Crystal; Space group; Case; Method; Result; experiment
BiInO2F2; P21/c; -; HSE06; calculated E_g 3.17 eV; -
KNbTeO6; Ima2; -; r2SCAN; calculated smallest direct gap 3.38 eV; -
TaY₃S₇; P6₃mc; -; r2SCAN; formation energy from the elements -1.90 eV/atom; -
Ta₂Hf₃ScBaSb₃S₁₈; P321; -; r2SCAN; net magnetic moment μ 0.00 μ_B/atom; -
Hf4Au2Zn; Cmmm; -; r2SCAN; formation energy from the elements -0.30 eV/atom; -
Ba₄LiNa₃Te₄F₄; P4̄2m; -; r2SCAN+rVV10; "shear elastic modulus 20 GPa; elastic modulus (E) 50 GPa"; -
Ta₅Zn₅NaSO₂₁; P1; -; a learned potential, on a structure that the potential relaxed and DFT didn't; "MLIP-relaxed volume (no DFT relaxation) 12.72 Å³/atom; energy of formation ΔE_f from a machine-learned interatomic potential at the geometry optimized with that potential rather than DFT -2.426 eV/atom; MLIP energy above competing phases (MLIP-relaxed structure, no DFT relaxation) 103 meV per atom"; -
Ni₁₅O₁₄; C2/m; -; r2SCAN; net magnetic moment μ 0.00 μ_B/atom; -
(111) SnIn₃Pd₂ surface; Pn3̄m; -; r2SCAN; WF 4.18 eV; -
Y2Be2FeSi2O10; P21/c; -; HSE06 (on a learned potential's structures, which DFT didn't relax again where its forces were small, with any size correction from that potential's own relaxations, and in HSE06's lattice); E_m (Cu_i, lowest-barrier path, HSE06) 1.41 eV; -
Ti₆KO₄N₄; P2₁/m; -; r2SCAN; net magnetic moment μ 0.00 μ_B/atom; -
ZrO₂; P3̄m1; -; r2SCAN+rVV10; net magnetic moment μ 0.00 μ_B/atom; -
Zr₂KO₂N; P6₃/mmc; -; r2SCAN; calculated E_g 0.00 eV; -
Pa₂Sr₂O₇; P2₁; neutral point defect V_O; r2SCAN; change in net magnetic moment per vacancy 1.03 Bohr magnetons; -
CdCa₃O₄; Cmmm; -; HSE06 with spin-orbit coupling where it matters, at 300 K; conduction-band DOS effective mass from HSE06 0.36 m₀; -
Mg₇YSr₃LiN₈; P3m1; -; r2SCAN; "theoretical density 3.86 g cm⁻³; ΔE vs. competing phases 44 meV per atom; cohesive energy of the solid 3.99 eV/atom"; -
KSiTe₂; P4̄2₁c; -; r2SCAN+rVV10; compression modulus 8 GPa; -
Cu₂IrLa₄Si₃HCl; R3m; -; r2SCAN; volume per atom 21.0 Å³/atom; -
(100) ZnHf surface; Pm3̄m; -; PBEsol; surface energy σ 2.11 J/m^2; -
MoTa₃KSi₈N₁₆; P6̄m2; -; r2SCAN; compression modulus 97 GPa; -
Cd3AsI2Br; Pm; -; r2SCAN+rVV10; calculated E_g 1.42 eV; -
Sn₂Ti₅FeO₁₆; Pmmm; -; r2SCAN+U; compression modulus 213 GPa; -
Sc6InSe2S7; C2/m; -; r2SCAN; compression modulus 31 GPa; -
Zr2GeAs; Cmcm; -; r2SCAN; compression modulus 121 GPa; -
Mn₅Y₆CaO₁₈; P2₁; -; r2SCAN+U; "theoretical density 5.43 g cm⁻³; ΔE vs. competing phases 31 meV per atom"; -
In₂AgPdRh; Cmmm; -; a learned potential, on a structure that the potential relaxed and DFT didn't; "MLIP-relaxed volume (no DFT relaxation) 16.65 Å³/atom; energy of formation ΔE_f from a machine-learned interatomic potential at the geometry optimized with that potential rather than DFT -0.403 eV/atom; MLIP energy above competing phases (MLIP-relaxed structure, no DFT relaxation) 67 meV per atom"; -
LaF₃; P6₃/mmc; non-spin-polarized; r2SCAN; "theoretical density 5.93 g cm⁻³; cohesive energy of the solid 6.12 eV/atom"; LaF3 (P-3c1): density = 5.9 g/cm³ (293 K), cohesive energy = 6.13 eV per atom (heats of formation)
SnMg₂PbO₆; R3; -; HSE06; volume per atom 11.7 Å³/atom; -
Al₄CdP₄Se; R3m; -; HSE06; calculated smallest direct gap 3.09 eV; -
GaCo₅Mn₆; Cmmm; -; r2SCAN; formation energy from the elements -0.19 eV/atom; -
AlBe₂AgTe₄; Pmn2₁; -; HSE06; calculated E_g 2.44 eV; -
Au₃Pt₁₃Zr₄; Pmm2; -; r2SCAN; volume per atom 16.4 Å³/atom; -